formula & symmetry & method & magnetic moment [μB/atom] \\
\hline
CrRh$_3$Ir$_{12}$ & P4/mmm, tetragonal & r²SCAN & 0.0 \\
MgMoFe4 & F-43m & r²SCAN & 1.3 \\
Ni$_7$PtAs$_2$ & I4/mmm, tetragonal & r²SCAN & 0.0 \\
Pd$_7$Pt$_4$Cu & P$\bar{3}$m1, trigonal & r²SCAN & 0.2 \\